Q: What does DFT-PBEsol give for Al2Ge2O7 (space group #15)?
A: The magnetic moment is 0.00 μB/atom.

Task: estimate the HSE06+D3 result for GeIn2Te (space group #122).
Answer: magnetic moment 0.00 μB/atom

Q: What does r2SCAN+U give for CaCo2F6 (space group P-31m) (remark: the magnetic order is undecided)?
A: The magnetic moment is 0.67 μB/atom.

Q: What does r2SCAN+rVV10 give for Zr2CuSb3 (space group P21/m)?
A: The magnetic moment is 0.00 μB/atom.

Q: What does DFT-r2SCAN give for Ca3Se4Sn (space group #166)?
A: The magnetic moment is 0.00 μB/atom.

Task: estimate the DFT-r2SCAN result for CdGa10O16 (space group #160).
Answer: magnetic moment 0.00 μB/atom

Task: estimate the DFT-r2SCAN result for TiPt5P (space group P4/mmm) (remark: the magnetic order is undecided).
Answer: magnetic moment 0.04 μB/atom

Task: estimate the r2SCAN+rVV10 result for Sb3TeSe2 (space group P-3m1).
Answer: magnetic moment 0.00 μB/atom